{"compound": "alpha-Al₂O₃", "space_group": "R-3c, No. 167", "system": "Al-site C paired with O-site N, charge -1, spin 1/2, about C1 symmetry, nucleus: Al with 6 O at 1.75 to 2.12 Å, 3.15 Å from the atom with the most spin", "method": "DFT-HSE06", "remark": "this charge is never the stable one", "quadrupole coupling eQVzz/h of ²⁷Al [MHz]": -8.20, "field-gradient asymmetry η": 0.86, "net spin on the atom (in its Voronoi cell) [electrons]": 0.007, "net s spin on the atom (in its PAW sphere) [electrons]": 0.002, "net p spin on the atom (in its PAW sphere) [electrons]": 0.002, "net d spin on the atom (in its PAW sphere) [electrons]": 0.001}